Computed values

Sc4CNO2 in I4/mmm; DFT-PBEsol; elastic constant C33 434.8 GPa; elastic constant C44 144.9 GPa; Poisson's ratio (Hill average) 0.193; longitudinal speed of sound in a polycrystal 9.490 km/s; transverse speed of sound in a polycrystal 5.852 km/s; elastic Debye temperature 858.8 K
Sr2PtIn6 in P-3m1; DFT-PBEsol; elastic constant C33 65.95 GPa; elastic constant C44 20.84 GPa; Poisson's ratio (Hill average) 0.355; longitudinal speed of sound in a polycrystal 3.152 km/s; transverse speed of sound in a polycrystal 1.495 km/s; elastic Debye temperature 170.4 K
Al3CuCo2 in P4/mmm, No. 123; DFT-PBEsol; elastic constant C33 225.8 GPa; elastic constant C44 135.6 GPa; Poisson's ratio (Hill average) 0.252; longitudinal speed of sound in a polycrystal 7.009 km/s; transverse speed of sound in a polycrystal 4.037 km/s; elastic Debye temperature 586.7 K
RhSc6As2 in P-62m, No. 189; DFT-PBEsol; elastic constant C33 127.1 GPa; elastic constant C44 62.71 GPa; Poisson's ratio (Hill average) 0.291; longitudinal speed of sound in a polycrystal 5.509 km/s; transverse speed of sound in a polycrystal 2.991 km/s; elastic Debye temperature 369.2 K